Formula; Theory; Remark; ΔH‡ (298 K), one step [kJ mol⁻¹]; STS − S_reactants at 298 K and 1 bar, single step [J/(mol K)]
gas-phase reaction SeH(NMe2) → Se + HNMe2; PBE0-D3(BJ); "not checked against measurements; the products need a change of spin"; 133.5; -3